We ran HSE06 on orthorhombic Ag2SbOF5 (#44) (remark: doubtful: two programs disagree under PBEsol) and found that its calculated E_g is 3.10 eV.
When tetragonal Sr4CaS5 (#139) is calculated with MS2, the formation energy per atom is -2.30 eV atom⁻¹.
We ran r2SCAN on stannite Cu2CdSnTe4 (+3% strain along the [100] axis, no transverse cell relaxation) and found that its average nearest-neighbor distance is 2.672 Å, its shortest bond length from Te to its first coordination sphere is 2.612 Å and its longest Te–X distance (X = first-shell neighbor) is 2.872 Å.
When tetragonal YRh2GaGe (#129) is calculated with rVV10 (remark: doubtful: it includes the strain energy of another functional's geometry), the formation energy per atom is -0.79 eV atom⁻¹.
We ran PET-MAD-S 1.6 (machine-learned potential) on tetragonal PbLiSeF (#129) (remark: without LO-TO splitting) and found that its maximum zone-center phonon frequency (no LO-TO splitting) is 401 cm⁻¹.
When orthorhombic Mg3CoO4 (#65) is calculated with MACE-MPA-0 (machine-learned potential), the polycrystalline shear modulus in the Voigt-Reuss-Hill approximation is 84.11 GPa, the Young's modulus (Voigt–Reuss–Hill average) is 211.2 GPa, the Poisson's ratio (Voigt–Reuss–Hill average) is 0.255, the longitudinal sound speed in the polycrystalline material is 7.857 km/s, the transverse elastic wave velocity in the polycrystal is 4.503 km/s and the θ_D from elastic constants is 696.0 K.
We ran OFR2 on Mg2Fe2Ge2N (C2/m) (+1.5% biaxial strain in the (010) plane) and found that its density of states within about 0.2 eV of the Fermi energy is 0.553 states/eV per atom.
We ran r2SCAN on cubic MnFe15 (#221) and found that its magnetization M is 2.74 Bohr magnetons per atom.